rVV10 run on ordered Ta₀.₅Nb₀.₅S₂ (space group P6̄m2, No. 187), (0001)-plane biaxial strain: +2.4%, cell clamped out of plane finished: average nearest-neighbor distance ⟨d_NN⟩ = 2.524 Å, distance from tantalum to the closest atom in its first coordination shell = 2.524 Å, maximum distance from Ta to its first-shell neighbors = 2.524 Å
PBE run on V₂Hf₃N₅ (space group R3̄m, No. 166), at the lattice parameters of Hf₃Ti₂N₅ finished: average nearest-neighbor distance ⟨d_NN⟩ = 2.198 Å, average of the 6 shortest interatomic distances from the V site = 2.159 Å